Simulation summary

Hf₃Si₃N₈ (P-6, #174) by PET-OMAD-S (machine-learned potential) → formation energy -1.27 eV per atom
Pb₃Hg₂Te₅ (C2/m, #12) by MACE-MPA-0 (machine-learned potential) → formation energy -0.25 eV per atom
BaPbSn₂O₆ (I4mm, #107) by DFT-PBEsol → formation energy -1.88 eV per atom
SrMg₄Zr (P-6m2, #187) by DFT (LDA) → formation energy 0.11 eV per atom
Ga₃PSb₂ (P3m1, #156) by DFT (LDA) → formation energy -0.15 eV per atom
W₂MoO₉ (Cmmm, #65) by LAK (remark: doubtful: it includes the strain energy of another functional's geometry) → formation energy -2.25 eV per atom
Mn2SeTe (C222) by DFT-r2SCAN (remark: doubtful: it includes the strain energy of another functional's geometry) → formation energy -0.73 eV per atom
Mn₃Co₆Ga₂Ge (P-3m1, #164) by DFT-PBE (remark: doubtful) → formation energy -0.25 eV per atom
Cs₂CaH₂Cl₂ (P4/mmm, #123) by DFT (LDA) → formation energy -1.42 eV per atom
CuInI₄ (P2/m, #10) by PET-OMAD-S+D3(BJ) (machine-learned potential) → formation energy -0.64 eV per atom
Cu₂ZnSnO₄ (P-3m1, #164) by revTPSS (remark: doubtful: it includes the strain energy of another functional's geometry) → formation energy -0.78 eV per atom
TiV2NbO8 (Pm) by DFT-r2SCAN (remark: doubtful: it includes the strain energy of another functional's geometry) → formation energy -2.75 eV per atom